First-principles data

Compound; Case; Method; Remark; ω_harm [1/cm]
α-cristobalite SiO2(101) with 4.9 single silanols per nm²; band of the O-H stretch of OH bonded to B (one mode per cell) at the reacting site before the step B-O-H* + Hf(NMe2)4 → B-O-Hf(NMe2)3* + HNMe2 (earlier: BCl3 binds at O-H and loses Cl as HCl, then H2O replaces the grafted group's Cl with OH, releasing HCl (twice)), 1.6 nm² cell; rev-vdW-DF2; such values missed their lab check in r2SCAN+rVV10; 3683